Simulation summary

HSE06@PBE predicts that a two-dimensional structure of ZrAsBr has a theoretical smallest direct gap of 2.525 eV.

DFT-PBEsol gives FeNiSeTe (space group P3m1) (1 + 1 superlattice) a density of states within about 0.4 eV of the Fermi level of 1.113 states/eV per atom, a spin polarisation near the Fermi level of -42.11 % and a largest spin moment on one atom of 2.324 μB.

DFT-PBEsol gives Pd2Cu2InSnBi2 (space group P3m1) (1 + 1 superlattice) a formation energy of -0.19 eV per atom.

DFT-PBEsol gives ordered Hg$_{0.5}$Mg$_{0.5}$S (space group P6$_{3}$mc, no. 186) a formation energy of -0.78 eV per atom.